Calculated properties

Within r²SCAN+D3(BJ)-ATM, the MgCd₃S₂Se₂(112̄0) surface (R3m) (6.3 Å film) is found to have a VBM depth below vacuum of 6.03 eV.

A 2D sheet of Bi₂S₂Se (R3̄m) (1 layer) was studied in r²SCAN+D4, where its EA equals 5.18 eV.

A neutral Al vacancy in RuCuAl4 (I4/mmm) (24-atom cell, from the pure elements) was studied in vdW-DF-cx (remark: doubtful: it includes the strain energy of another functional's geometry), where its ΔE_f equals 1.39 eV.

Neutral V_{In} in Ca₃InNSb₂ (Immm) (35-atom cell, from the pure elements) was studied in DFT (PBEsol), where its ΔE_f equals 2.02 eV.